First-principles data

## epsilon-Bi2O3, biaxially strained by -3.6% in the (001) plane, cell otherwise fixed
CHGNet 0.3.0 (machine-learned potential) results
remark: doubtful: it relaxed to a cell whose proportions differ from the given one's by over 8%
E_strain: 10.18 meV/atom
average of the two in-plane principal stresses (tension taken as positive): -2.312 GPa

## ordered Sn0.2Ge0.8Se (Immm)
PBEsol results
cell volume per atom: 22.5 Å³/atom

## FeKO3 (Pm-3m), ferromagnetic alignment
LDA results
cell volume per atom: 10.2 Å³/atom

## Li2TeCl6 (P-31m), +1.5% uniaxial strain along [1-100]
DSH results
calculated lowest direct bandgap: 4.502 eV